Relaxed structures from a DFT study of Bi on Si's site at the perfect screw dislocation in Si (Fd-3m)

They can include metastable forms and reference structures, such as a clean host or a free molecule. Learned potentials proposed many of the starting structures, and made any amorphous part.

The defect in the dipole's cell (BiSi575, charge -1), relaxed in r2SCAN:
576
Lattice="20.3435 -18.8596 1.9249 19.8426 18.8596 -1.9245 0 0 15.3992" pbc="T T T"
Si 28.89 9.821 -0.966
Si 13.283 8.965 -0.687
Si 26.654 9.084 -0.745
Si 24.419 5.969 -0.56
Si 13.278 6.61 -0.623
Si 15.501 9.776 -0.554
Si 24.411 13.012 -0.579
Si 17.757 5.882 -0.466
Si 19.973 6.693 -0.46
Si 19.967 9.049 -0.5
Si 22.189 9.855 -0.544
Si 15.502 12.133 -0.52
Si 22.186 12.212 -0.49
Si 17.72 12.938 -0.447
Si 17.785 3.529 -0.325
Si 17.7 15.293 -0.317
Si 19.911 16.109 -0.295
Si 15.736 0.366 -0.024
Si 39.063 0.389 0.004
Si 19.85 18.46 -0.049
Si 13.573 -0.455 0.054
Si 5.597 0.44 0.082
Si 28.801 0.562 0.192
Si 24.652 -3.507 0.413
Si 13.512 -2.812 0.365
Si 5.487 2.784 0.362
Si 34.528 3.477 0.375
Si 32.308 2.659 0.488
Si 11.325 -3.699 0.646
Si 26.867 -2.692 0.583
Si 7.719 3.503 0.614
Si 11.31 -6.018 0.717
Si 7.712 5.877 0.712
Si 30.017 6.68 0.829
Si 29.15 -9.054 0.93
Si 29.152 -6.695 0.852
Si 30.024 9.037 0.911
Si 9.057 -6.681 1.039
Si 9.927 9.006 0.983
Si 27.762 6.021 1.149
Si 9.927 6.644 1.058
Si 31.361 -5.909 1.188
Si 27.754 3.702 1.203
Si 12.16 9.759 1.195
Si 25.543 9.854 1.23
Si 31.353 -3.533 1.276
Si 14.406 5.846 1.346
Si 25.545 12.217 1.295
Si 6.765 -2.665 1.378
Si 12.204 2.675 1.351
Si 16.627 6.65 1.435
Si 23.312 6.723 1.39
Si 16.622 9.006 1.386
Si 23.311 9.078 1.364
Si 18.841 9.813 1.426
Si 14.379 12.914 1.393
Si 4.545 -3.485 1.498
Si 33.583 -2.803 1.527
Si 25.537 2.892 1.475
Si 14.422 3.488 1.492
Si 21.094 5.916 1.471
Si 18.836 12.168 1.471
Si 21.053 12.974 1.459
Si 10.288 -0.551 1.606
Si 25.384 0.565 1.617
Si 18.907 2.742 1.632
Si 21.115 3.561 1.603
Si 21.028 15.327 1.601
Si 33.481 -0.457 1.795
Si 23.298 -0.381 1.899
Si 2.198 0.417 1.905
Si 12.408 0.352 1.888
Si 18.987 0.393 1.907
Si 35.703 0.363 1.9
Si 16.783 -0.428 1.959
Si 6.678 -0.341 2.029
Si 19.157 -16.119 2.175
Si 21.369 -15.306 2.201
Si 21.291 -3.534 2.226
Si 16.84 -2.781 2.195
Si 21.348 -12.952 2.334
Si 19.095 -6.697 2.347
Si 14.628 -3.588 2.296
Si 23.509 -2.721 2.277
Si 35.654 2.706 2.253
Si 4.361 3.572 2.288
Si 16.884 -12.216 2.369
Si 23.567 -12.152 2.414
Si 16.879 -9.857 2.423
Si 19.102 -9.054 2.386
Si 14.638 -5.942 2.423
Si 21.315 -5.891 2.363
Si 14.66 -13.018 2.454
Si 23.567 -9.796 2.451
Si 25.793 -6.64 2.532
Si 10.159 -2.774 2.513
Si 31.174 3.516 2.528
Si 12.417 -9.085 2.616
Si 25.788 -8.993 2.592
Si 12.421 -6.737 2.629
Si 28.053 -3.542 2.608
Si 28.039 -5.902 2.722
Si 29.033 0.645 2.653
Si 8.815 2.864 2.661
Si 31.163 5.874 2.682
Si 8.712 0.558 2.935
Si 28.892 9.831 2.891
Si 7.936 -5.866 3.031
Si 28.924 2.917 3.049
Si 11.06 5.843 3.049
Si 32.508 -6.75 3.112
Si 26.656 6.719 3.14
Si 26.66 9.077 3.134
Si 7.949 -3.497 3.154
Si 30.254 -2.784 3.224
Si 11.064 3.479 3.187
Si 13.282 6.634 3.232
Si 13.276 8.996 3.169
Si 24.427 5.95 3.314
Si 19.965 9.041 3.348
Si 15.501 9.783 3.297
Si 22.185 9.848 3.304
Si 15.496 12.139 3.329
Si 24.408 13.001 3.26
Si 34.712 -3.59 3.445
Si 24.434 3.596 3.439
Si 17.75 5.874 3.382
Si 19.969 6.685 3.388
Si 22.184 12.204 3.357
Si 17.714 12.945 3.404
Si 36.923 -2.782 3.547
Si 3.395 -2.717 3.48
Si 15.56 2.7 3.473
Si 22.229 2.782 3.55
Si 17.774 3.518 3.521
Si 17.692 15.301 3.537
Si 19.904 16.112 3.559
Bi 26.771 -0.358 3.703
Si 3.243 -0.378 3.82
Si 36.874 -0.429 3.777
Si 15.607 0.358 3.834
Si 22.291 0.434 3.83
Si 32.527 0.358 3.849
Si 39.081 0.387 3.83
Si 19.832 18.461 3.826
Si 13.383 -0.461 3.935
Si 20.104 -0.397 3.86
Si 5.409 0.435 3.9
Si 22.494 -16.094 4.1
Si 18.029 -15.344 4.133
Si 17.962 -3.565 4.135
Si 20.174 -2.748 4.12
Si 30.415 -0.561 4.11
Si 13.497 -2.804 4.214
Si 5.473 2.793 4.213
Si 34.519 3.491 4.239
Si 18.005 -12.989 4.274
Si 24.688 -12.935 4.342
Si 20.225 -12.185 4.269
Si 20.218 -9.83 4.314
Si 15.763 -6.721 4.336
Si 22.429 -6.679 4.315
Si 17.981 -5.92 4.266
Si 24.611 -3.538 4.279
Si 13.549 -12.227 4.426
Si 15.764 -9.076 4.364
Si 22.44 -9.034 4.363
Si 24.652 -5.892 4.421
Si 32.295 2.685 4.37
Si 26.912 -12.158 4.516
Si 13.545 -9.877 4.496
Si 26.914 -9.804 4.534
Si 11.264 -3.525 4.46
Si 26.881 -2.947 4.485
Si 7.659 3.68 4.501
Si 11.268 -5.9 4.554
Si 7.671 5.998 4.578
Si 29.154 -6.705 4.719
Si 30.017 6.653 4.674
Si 29.146 -9.06 4.783
Si 9.932 9.014 4.837
Si 30.018 9.017 4.756
Si 9.052 -6.666 4.898
Si 9.924 6.658 4.904
Si 31.403 -6.027 5.027
Si 27.797 5.882 5.016
Si 31.416 -3.707 5.095
Si 27.804 3.501 5.112
Si 12.159 9.774 5.073
Si 25.528 9.874 5.078
Si 25.531 12.228 5.148
Si 6.774 -2.697 5.199
Si 12.213 2.645 5.229
Si 14.405 5.833 5.194
Si 23.303 6.725 5.243
Si 16.622 9.004 5.235
Si 23.306 9.079 5.214
Si 4.552 -3.502 5.336
Si 14.431 3.471 5.346
Si 21.087 5.917 5.321
Si 16.626 6.645 5.285
Si 18.843 9.812 5.274
Si 18.84 12.169 5.316
Si 14.382 12.915 5.253
Si 21.06 12.978 5.306
Si 33.6 -2.81 5.377
Si 25.555 2.831 5.38
Si 21.038 15.333 5.446
Si 8.693 0.528 5.455
Si 18.898 2.742 5.479
Si 21.106 3.563 5.455
Si 33.673 -0.452 5.69
Si 6.573 -0.374 5.734
Si 18.968 0.391 5.733
Si 16.78 -0.433 5.76
Si 23.399 -0.382 5.786
Si 2.196 0.415 5.804
Si 35.836 0.364 5.764
Si 12.305 0.321 5.882
Si 25.56 0.526 5.873
Si 19.163 -16.123 6.02
Si 21.376 -15.316 6.047
Si 16.832 -2.783 6.035
Si 14.622 -3.594 6.14
Si 21.291 -3.532 6.081
Si 23.509 -2.721 6.15
Si 35.674 2.705 6.096
Si 4.358 3.57 6.145
Si 21.352 -12.961 6.183
Si 16.884 -12.211 6.223
Si 19.102 -9.051 6.239
Si 19.095 -6.694 6.202
Si 21.315 -5.89 6.217
Si 14.662 -13.012 6.317
Si 23.572 -12.162 6.265
Si 16.88 -9.853 6.276
Si 23.565 -9.809 6.302
Si 14.636 -5.948 6.264
Si 12.408 -9.088 6.439
Si 25.793 -9.035 6.441
Si 12.411 -6.731 6.431
Si 25.784 -6.677 6.385
Si 8.823 2.749 6.367
Si 31.12 3.478 6.414
Si 28.034 -3.587 6.513
Si 10.168 -2.883 6.506
Si 31.132 5.85 6.54
Si 28.022 -5.935 6.598
Si 30.354 -0.576 6.646
Si 28.889 9.817 6.735
Si 10.27 -0.579 6.783
Si 7.919 -5.862 6.889
Si 30.272 -2.888 6.94
Si 11.043 5.84 6.893
Si 26.646 6.725 6.943
Si 32.505 -6.731 7.012
Si 7.919 -3.498 7.033
Si 11.031 3.473 7.009
Si 13.283 8.965 7.014
Si 26.654 9.075 6.956
Si 28.91 2.755 7.06
Si 13.278 6.61 7.076
Si 15.501 9.775 7.146
Si 24.41 13.012 7.119
Si 17.757 5.881 7.234
Si 24.421 5.956 7.161
Si 19.973 6.692 7.241
Si 19.967 9.047 7.201
Si 22.188 9.854 7.156
Si 15.503 12.133 7.18
Si 22.185 12.211 7.209
Si 34.71 -3.591 7.302
Si 3.414 -2.719 7.322
Si 15.577 2.707 7.332
Si 24.424 3.608 7.298
Si 17.72 12.938 7.252
Si 36.919 -2.78 7.408
Si 22.221 2.776 7.395
Si 17.785 3.527 7.376
Si 17.7 15.293 7.383
Si 19.911 16.11 7.404
Si 32.391 0.323 7.552
Si 3.372 -0.376 7.678
Si 20.058 -0.402 7.698
Si 36.878 -0.431 7.678
Si 15.736 0.366 7.675
Si 22.252 0.423 7.661
Si 39.065 0.39 7.705
Si 19.852 18.461 7.651
Si 13.573 -0.455 7.752
Si 26.67 -0.391 7.763
Si 5.598 0.439 7.782
Si 22.488 -16.092 7.962
Si 18.04 -15.336 7.978
Si 17.947 -3.565 7.983
Si 20.157 -2.752 7.968
Si 28.786 0.537 7.979
Si 18.014 -12.983 8.122
Si 20.232 -12.18 8.115
Si 17.969 -5.921 8.116
Si 24.646 -3.519 8.128
Si 13.511 -2.813 8.064
Si 5.487 2.783 8.062
Si 34.523 3.473 8.077
Si 24.69 -12.936 8.203
Si 20.225 -9.825 8.163
Si 15.753 -9.082 8.216
Si 22.446 -9.024 8.211
Si 15.749 -6.725 8.188
Si 22.439 -6.669 8.166
Si 32.303 2.65 8.194
Si 13.522 -12.229 8.279
Si 13.524 -9.865 8.344
Si 24.663 -5.876 8.267
Si 11.325 -3.701 8.345
Si 26.865 -2.719 8.298
Si 7.72 3.501 8.315
Si 26.907 -12.141 8.417
Si 26.912 -9.793 8.415
Si 11.309 -6.02 8.417
Si 7.713 5.875 8.414
Si 30.011 6.669 8.531
Si 29.152 -9.064 8.644
Si 29.156 -6.708 8.582
Si 30.021 9.029 8.611
Si 9.056 -6.684 8.739
Si 9.929 9 8.691
Si 9.928 6.64 8.762
Si 31.364 -5.911 8.893
Si 27.739 3.684 8.922
Si 27.758 6.004 8.855
Si 12.161 9.758 8.897
Si 25.542 9.854 8.928
Si 31.361 -3.534 8.984
Si 14.406 5.846 9.046
Si 25.545 12.217 8.993
Si 6.765 -2.665 9.077
Si 12.203 2.674 9.05
Si 16.626 6.65 9.134
Si 23.308 6.728 9.096
Si 16.621 9.006 9.086
Si 23.31 9.081 9.065
Si 18.84 9.814 9.125
Si 14.38 12.914 9.094
Si 4.545 -3.485 9.197
Si 33.588 -2.802 9.23
Si 25.551 2.805 9.211
Si 14.421 3.488 9.192
Si 21.093 5.914 9.173
Si 18.836 12.168 9.17
Si 21.053 12.977 9.157
Si 10.287 -0.551 9.304
Si 18.905 2.741 9.335
Si 21.114 3.558 9.309
Si 21.027 15.328 9.299
Si 33.478 -0.457 9.498
Si 23.329 -0.383 9.623
Si 2.2 0.417 9.605
Si 12.407 0.351 9.586
Si 18.976 0.392 9.616
Si 25.489 0.449 9.564
Si 35.702 0.363 9.6
Si 16.774 -0.43 9.662
Si 6.678 -0.341 9.729
Si 19.158 -16.119 9.875
Si 21.369 -15.305 9.901
Si 21.282 -3.54 9.925
Si 16.836 -2.783 9.896
Si 21.349 -12.951 10.035
Si 19.092 -6.7 10.047
Si 14.625 -3.59 9.996
Si 23.492 -2.723 9.982
Si 35.656 2.707 9.952
Si 4.361 3.573 9.988
Si 16.881 -12.219 10.069
Si 23.568 -12.151 10.115
Si 16.877 -9.861 10.123
Si 19.099 -9.057 10.086
Si 14.635 -5.944 10.123
Si 21.311 -5.894 10.064
Si 14.656 -13.023 10.155
Si 23.568 -9.794 10.152
Si 25.792 -6.639 10.236
Si 10.159 -2.774 10.212
Si 31.151 3.485 10.233
Si 12.413 -9.09 10.317
Si 25.789 -8.992 10.294
Si 12.419 -6.741 10.329
Si 28.04 -3.514 10.325
Si 28.029 -5.879 10.433
Si 8.815 2.862 10.361
Si 31.15 5.85 10.381
Si 28.799 0.556 10.502
Si 8.712 0.556 10.635
Si 28.891 9.831 10.59
Si 7.936 -5.866 10.73
Si 32.51 -6.75 10.815
Si 28.902 2.866 10.758
Si 11.062 5.838 10.75
Si 26.653 6.725 10.836
Si 26.659 9.081 10.832
Si 7.95 -3.497 10.853
Si 30.253 -2.78 10.925
Si 11.065 3.475 10.887
Si 13.283 6.633 10.932
Si 13.277 8.995 10.869
Si 24.428 5.946 11.012
Si 19.963 9.043 11.048
Si 15.502 9.783 10.997
Si 22.182 9.856 11.002
Si 15.497 12.139 11.03
Si 24.408 13.003 10.958
Si 34.713 -3.59 11.147
Si 24.441 3.592 11.135
Si 17.748 5.875 11.082
Si 19.966 6.687 11.087
Si 22.182 12.209 11.056
Si 17.715 12.946 11.104
Si 36.924 -2.782 11.248
Si 3.395 -2.717 11.179
Si 15.557 2.7 11.173
Si 17.771 3.519 11.22
Si 17.692 15.301 11.237
Si 22.234 2.775 11.252
Si 19.904 16.112 11.259
Si 26.768 -0.344 11.411
Si 3.243 -0.377 11.52
Si 36.875 -0.428 11.476
Si 15.599 0.358 11.534
Si 22.288 0.425 11.534
Si 32.503 0.361 11.541
Si 39.082 0.388 11.529
Si 19.832 18.461 11.525
Si 13.378 -0.462 11.635
Si 20.1 -0.399 11.563
Si 5.409 0.435 11.6
Si 22.495 -16.093 11.8
Si 18.031 -15.342 11.832
Si 17.958 -3.568 11.836
Si 20.168 -2.75 11.82
Si 30.388 -0.554 11.812
Si 13.496 -2.805 11.914
Si 5.473 2.793 11.913
Si 34.521 3.492 11.937
Si 18.007 -12.986 11.973
Si 24.689 -12.934 12.042
Si 20.228 -12.179 11.969
Si 20.224 -9.822 12.014
Si 15.759 -6.725 12.036
Si 22.444 -6.659 12.014
Si 17.978 -5.923 11.966
Si 24.645 -3.49 11.964
Si 13.537 -12.239 12.125
Si 15.759 -9.082 12.064
Si 22.447 -9.018 12.062
Si 24.667 -5.853 12.116
Si 26.862 -2.664 12.099
Si 32.3 2.687 12.067
Si 26.913 -12.157 12.217
Si 13.54 -9.886 12.195
Si 26.915 -9.803 12.235
Si 11.263 -3.525 12.16
Si 7.659 3.679 12.2
Si 11.268 -5.9 12.253
Si 7.672 5.997 12.278
Si 29.149 -6.695 12.418
Si 30.017 6.658 12.371
Si 29.143 -9.053 12.484
Si 9.933 9.012 12.532
Si 30.02 9.02 12.454
Si 9.051 -6.666 12.597
Si 9.925 6.657 12.602
Si 31.401 -6.025 12.726
Si 27.797 5.9 12.712
Si 31.412 -3.705 12.796
Si 27.797 3.528 12.791
Si 12.159 9.774 12.771
Si 25.527 9.879 12.776
Si 25.531 12.231 12.847
Si 6.775 -2.696 12.898
Si 12.214 2.644 12.93
Si 14.405 5.833 12.894
Si 23.297 6.737 12.93
Si 16.622 9.004 12.935
Si 23.303 9.087 12.908
Si 4.552 -3.501 13.035
Si 14.43 3.471 13.047
Si 21.085 5.919 13.018
Si 16.626 6.646 12.986
Si 18.843 9.813 12.974
Si 18.84 12.17 13.016
Si 14.381 12.915 12.952
Si 21.06 12.979 13.006
Si 33.596 -2.81 13.076
Si 25.568 2.804 13.057
Si 21.105 3.564 13.149
Si 21.038 15.334 13.146
Si 8.693 0.528 13.156
Si 18.896 2.744 13.176
Si 25.687 0.458 13.338
Si 6.573 -0.373 13.434
Si 33.665 -0.449 13.378
Si 18.957 0.392 13.427
Si 16.772 -0.433 13.458
Si 23.462 -0.368 13.459
Si 2.197 0.415 13.503
Si 35.83 0.365 13.459
Si 12.304 0.321 13.583
Si 19.165 -16.122 13.719
Si 21.377 -15.314 13.746
Si 16.832 -2.783 13.735
Si 14.622 -3.594 13.84
Si 21.298 -3.526 13.778
Si 23.514 -2.709 13.832
Si 35.676 2.706 13.794
Si 4.358 3.571 13.844
Si 21.355 -12.958 13.882
Si 16.885 -12.209 13.921
Si 19.104 -9.048 13.938
Si 19.099 -6.692 13.9
Si 21.32 -5.883 13.915
Si 14.662 -13.01 14.015
Si 23.574 -12.156 13.964
Si 16.881 -9.852 13.975
Si 23.569 -9.8 14
Si 14.636 -5.948 13.964
Si 12.409 -9.086 14.138
Si 25.796 -9.021 14.136
Si 12.411 -6.729 14.13
Si 25.79 -6.66 14.076
Si 28.005 -3.505 14.142
Si 8.823 2.749 14.067
Si 31.131 3.494 14.105
Si 10.168 -2.883 14.206
Si 31.138 5.862 14.237
Si 28.013 -5.873 14.272
Si 30.379 -0.583 14.315
Si 10.27 -0.578 14.485
Si 7.919 -5.861 14.588
Si 30.255 -2.884 14.635
Si 11.043 5.839 14.591
Si 26.646 6.737 14.638
Si 32.504 -6.731 14.709
Si 7.92 -3.496 14.732
Si 28.916 2.789 14.727
Si 11.031 3.473 14.709
Si 24.419 3.626 14.949
Si 34.708 -3.591 15
Si 3.415 -2.719 15.021
Si 15.578 2.707 15.032
Si 36.918 -2.78 15.108
Si 22.222 2.781 15.087
Si 32.397 0.329 15.249
Si 22.263 0.425 15.318
Si 3.372 -0.376 15.377
Si 20.064 -0.399 15.379
Si 26.68 -0.372 15.359
Si 36.875 -0.431 15.373
Si 22.489 -16.092 15.661
Si 18.042 -15.335 15.677
Si 17.952 -3.562 15.683
Si 20.164 -2.748 15.664
Si 18.015 -12.981 15.82
Si 20.233 -12.178 15.814
Si 17.972 -5.918 15.814
Si 24.691 -12.934 15.901
Si 20.227 -9.822 15.861
Si 15.756 -9.078 15.914
Si 22.449 -9.02 15.91
Si 15.752 -6.721 15.887
Si 22.444 -6.663 15.863
Si 13.527 -12.223 15.978
Si 13.527 -9.859 16.043
Si 24.669 -5.867 15.962
Si 26.907 -12.138 16.114
Si 26.912 -9.788 16.11
